Calculated properties

At the r2SCAN+U level, Li4Ti3O8 (space group C2) shows a density of 3.46 g/cm³ and an energy above competing phases of 15 meV/atom.
At the r²SCAN level, Na2NiTiO4 (space group Pmma) shows a volume of 10.4 Å³/atom.
According to r²SCAN, NaIrB (space group P63/mmc) has a net moment of 0.00 μB/atom.
At the r²SCAN level, RhVO4 (space group P21) shows a theoretical band gap of 0.51 eV.
At the r²SCAN level, MnCuAuAl (space group F-43m) shows a volume of 14.6 Å³/atom.
At the PBE level, KNbSe2 (space group P63/mmc) shows a theoretical band gap of 0.68 eV.
At the r2SCAN+U level, RbBiFe2O5 (space group P4/mmm) shows an energy of formation of -1.60 eV/atom.
According to r2SCAN+U, CrVO3 (space group P-1) has a density of 4.92 g/cm³ and an energy above competing phases of 37 meV/atom.